Calculated properties

compound	symmetry	case	method	remark	result
orthorhombic C2O6Ti	C222, #21	-	LAK	doubtful: it includes the strain energy of another functional's geometry	formation enthalpy -1.65 eV atom⁻¹
cubic Rb	Im-3m, #229	substitutional Cs atom, 1 out of 32	DFT-PBE	-	electronic density of states near the Fermi level (within about 0.4 eV) 0.900 states/eV per atom
tetragonal CoNiPd2	P4/mmm, #123	Cu at the Co position, 25% Cu doping	optB88-vdW	-	electronic density of states near the Fermi level (within about 0.4 eV) 1.337 states/eV per atom; spin polarisation in the vicinity of the Fermi level -62.03 %; cell spin magnetic moment 10.96 μ_B; largest on-site spin moment 1.953 μ_B
monoclinic Re2S4SeTe3W2	Pm, #6	-	PBE+D3(BJ)	-	average distance between Se and its 3 nearest neighbours 2.535 angstrom; average distance between Te and its 3 nearest neighbours 2.741 angstrom
monoclinic As3In6P2Sb	Pm, #6	-	SevenNet-l3i5 (machine-learned potential)	-	average volume per atom 29.6 Å³ per atom
Ge3Si3N8	P-6	Sb substituting for Si, 1 in 6	PET-OMat-S+D3(BJ) (machine-learned potential)	-	substitutional energy 5.75 eV
trigonal GaInSSe	P3m1, #156	isolated sheet, 2-layer-thick film	PBE+D3	doubtful	electron affinity 5.06 eV
famatinite Cu3S4Sb	I-42m, #121	Sn at the Sb position, 1 out of 4	DFT-PBEsol	-	lattice constant a 5.339 angstrom; lattice parameter c 10.67 angstrom; doped-site bond distance d_avg, averaged over the 4 nearest neighbours 2.436 angstrom; relative change in volume per atom -0.338 %
AgCu2Al3O6	C2/m	-	DFT-PBEsol	-	theoretical E_gap 1.69 eV
trigonal C3GeSi3Sn	P3m1, #156	neutral vacant C site (next to 4 Si), 32-atom supercell	DFT-PBEsol	-	electronic density of states near the Fermi level (within about 0.4 eV) 0.170 states/eV per atom
orthorhombic GaIn2Sb3	Imm2, #44	-	DFT-PBEsol	-	θD from the mean sound velocity 212.3 K
cubic AgI(110) surface	Fm-3m, #225	12.7-Å-thick slab	DFT-PBEsol	-	ionization energy 5.15 eV